Calculated properties

Q: What does r2SCAN give for rhenium in place of an zirconium atom in amorphous Zr₄₁Si₁₁N₄₈ (arithmetic mean over sites) (remark: not checked against measurements; a learned potential made the glass)?
A: The ΔE_sub, reference: bulk Re, bulk Zr is 4.10 eV.

Q: What does G0W0@ωB97X-D3(BJ)//ωB97X-D3(BJ) give for gaseous GaH2(OH) (name: dihydrido(hydroxo)gallium)?
A: The E_B of occupied level 1 (numbered from the HOMO, degenerate levels grouped) is 11.4 eV.

Q: What does ωB97M-V/SMD//B3LYP-D4 give for the cleavage by aqueous HF of the Zr–N bond in a ZrF₃-NH₂ cluster modeling the oxidized surface of zirconium nitride (explicit solvation by 3 further H2O, 1 mol dm⁻³ etchant, mechanism in which the metal first coordinates the new ligand) (remark: this method missed its lab check; includes the metal's uptake of water; the metal may hold too few waters)?
A: The ΔG_RC relative to isolated reactants (T = 25 °C) is -143.0 kJ/mol, the first transition-state free energy with respect to infinitely separated reactants (zirconium–fluorine bond formation and hydrogen transfer, 25 °C) is -102.3 kJ/mol, the ΔG(separated reactants → intermediate) at 25 °C, with the bond still intact and a new ligand other than water on the metal is -180.4 kJ/mol, the Gibbs free energy change ΔG on going from the separated reactants to the second TS (Zr–N scission) at 25 °C is -140.9 kJ/mol and the ΔG of the product complex vs. separated reactants (25 °C) is -188.6 kJ/mol.

Q: What does r2SCAN+rVV10 give for the band of the bend of OH bonded to Hf (mixed with the torsion of OH bonded to Si; the higher in wavenumber of 2 such; one mode per cell) at the reacting site after the step O-Hf(C5H5)(OH)2* + H2O → O-Hf(OH)3* + CpH (earlier: HfCp(NMe2)3 binds at O-H and loses NMe2 as HNMe2, then H2O replaces the grafted group's NMe2 with OH, releasing HNMe2 (twice)) on OH-terminated α-cristobalite SiO₂(101) with 4.9 single Si-OH groups per nm² (lateral cell size 1.6 nm²) (remark: such values missed their lab check in r2SCAN+rVV10; the product may have lower forms; less sure, as it couples to atoms that were held)?
A: The harmonic vibrational frequency is 649 cm-1 and the harmonic wavenumber after deuteration (H → D) is 481 cm-1.

Q: What does rev-vdW-DF2 give for the band of the O-H stretch of weakly hydrogen-bonded OH bonded to two Al (one mode per cell) at the reacting site after the step O-MoCl4* + H2O → O-MoCl3(OH)* + HCl (earlier: MoCl5 binds at O-H and loses Cl as HCl) on hydroxylated (0001) surface of α-Al₂O₃ at a bridging OH coverage of 15.3 nm⁻² (lateral cell size 1.4 nm²) (remark: the product may have lower forms)?
A: The bond length averaged over the stretching bonds is 0.971 Å.

Task: estimate the transition-state theory on ωB97M-V//r2SCAN+rVV10 with a CCSD(T) cluster correction result for the reaction H(g) + NH2* → NH* + H2(g) (abstraction by a radical) at a surface C atom at a step's edge on otherwise H-covered 4H-SiC(0001) with bilayer steps (a neighbouring C bears H, 2.62 nm² cell) (remark: r2SCAN+rVV10 missed its lab check on barriers).
Answer: lg(r/s⁻¹) per free surface site, gas → TS, 1 Torr, 1100 °C 4.2, lg(r/s⁻¹) per free surface site, gas → TS, 1 Torr, 1350 °C 4.4 and lg(r/s⁻¹) per free surface site, gas → TS, 1 Torr, 1600 °C 4.5

Q: What does ωB97M-V without VV10//ωB97X-D3(BJ) give for gaseous TeH(NiPr2) (name: (diisopropylamido)hydridotellurium) (remark: not checked against measurements)?
A: The isotropic static electronic polarizability is 18.2 Å3.

Task: estimate the HSE06-D3(BJ)//r2SCAN+rVV10 result for the reaction F* + H* → HF(g) (recombinative desorption) at neighbouring atoms of two dimers in one row (Ge-F and Sn-H) on Ge(001)-(2×1) with all other surface sites capped by H (2.56 nm² slab cell) (remark: not checked against measurements).
Answer: energy of reaction to the separated products 1.48 eV, energy of reaction to the adsorbed products (desorption not included) 1.17 eV and product desorption energy 0.31 eV

Task: estimate the r2SCAN result for a substitutional silver impurity at the titanium site in rhombohedral BaO₃Ti.
Answer: Q_Bader(Ag), q = +1 1.49 e, Q_Bader(Ag), q = 0 1.37 e, Q_Bader(Ag), q = -1 1.24 e, Q_Bader(Ag), q = -2 1.03 e and Q_Bader(Ag), q = -3 0.70 e

Q: What does HSE06 (partly with r2SCAN force constants) + T-matrix and Boltzmann transport give for sodium in an interstitial position in diamond (C) (defect charge -1, concentration 1e20 cm⁻³, carrier-phonon scattering not included) (remark: the same calculation in r2SCAN missed its lab check on dopants that give free carriers; from a small supercell, whose images affect the defect strongly)?
A: The mode-averaged phonon-defect scattering rate at ν = 4 THz is 1.4 ns⁻¹, the mode-averaged phonon-defect scattering rate at ν = 6 THz is 13 ns⁻¹, the mode-averaged phonon-defect scattering rate at ν = 8 THz is 170 ns⁻¹, the mode-averaged phonon-defect scattering rate at ν = 12 THz is 190 ns⁻¹, the mode-averaged phonon-defect scattering rate at ν = 16 THz is 170 ns⁻¹ and the mode-averaged phonon-defect scattering rate at ν = 24 THz is 200 ns⁻¹.

Task: estimate the PBEsol result for the Ruddlesden-Popper phase Sr₅Ti₄O₁₃ ((001) film clamped to the lattice of LaNiO3, space group Ccce, the ideal Ruddlesden-Popper cell's axes a ≤ b, single domain at 0 K and fixed strain) (remark: the same calculation in r2SCAN+rVV10 missed its lab check).
Answer: mean static relative permittivity 92.7, static dielectric constant perpendicular to the film 87.6, zero-frequency relative permittivity along a 95.2, static permittivity ε_b 95.2 and zero-frequency relative permittivity for E ∥ c 87.6

Q: What does optB88-vdW//rev-vdW-DF2 give for HCOOH(ads) → COOH(ads) + H(ads) on Mo(321) at a (CH₃)₃CN precoverage of 3.0 nm⁻² (simulation cell of 1.67 nm² in the surface plane) (remark: the same calculation in rev-vdW-DF2 missed its lab check on clean surfaces' barriers; the layer rearranges into a lower form than its reference; the layer has a lower arrangement that the search missed; counts from the reactant's rearranged layer; the search may have missed a lower arrangement of the layer)?
A: The energy barrier for the surface reaction from the adsorbed initial state is 0.27 eV and the E_a of the reverse step, with the products adsorbed apart as the reference is 0.96 eV.

Task: estimate the rev-vdW-DF2 result for the reaction Al(C2H5)3* → Al(C2H5)2* + C2H5* on Al-terminated θ-CuAl2(001) precovered with 1.1 iPr-amd per nm² (1.83 nm² cell, iPr-amd: N,N'-diisopropylacetamidinate) (remark: this method missed its lab check on clean surfaces' barriers; no saddle was found on the path).
Answer: energy of the highest point on the proposed path relative to the gas-phase reactant -1.06 eV

Task: estimate the HSE06 on r2SCAN geometries result for an O atom (bonded to 3 Ga; 1.82 Å from the defect) at an O vacancy holding one H (charge +1; as H on metal; the missing O was bonded to 3 Ga; nearest metals Ga at 1.8 Å, Ga at 2.0 Å, Ga at 2.1 Å, Ga at 3.1 Å and Ga at 3.6 Å) in a-InGaO (In:Ga = 1:5) (remark: such values missed their lab check; a learned potential made the glass).
Answer: ¹⁷O C_Q 5.92 MHz

Task: estimate the rev-vdW-DF2 with HSE06 band edges result for a substitutional vanadium impurity at the aluminum site in Al₃As₄In (P4̄3m) (ordered structure, atoms exchanged with the bulk elements) (remark: not checked against measurements).
Answer: formation energy with the Fermi level at midgap 1.70 eV and preferred defect charge q with the electron chemical potential at mid-gap 0.00 e

Q: What does LAK on r2SCAN geometries give for an In atom (bonded to 6 O; 3.38 Å from the defect) at an O vacancy with one H 3.2 Å away (charge -1; as H on metal; the missing O was bonded to 4 In; the metals nearest to the vacant site are In at 1.8 Å, In at 1.8 Å, In at 2.4 Å, In at 3.8 Å and In at 3.8 Å) in a-InGaO (In:Ga = 3:1) (remark: such values missed their lab check, which had only other elements; a learned potential made the glass; metals trap two of the electrons, and in HSE06 such forms are almost never as stable as charge +1)?
A: The ¹¹⁵In quadrupolar coupling constant C_Q is -251 MHz.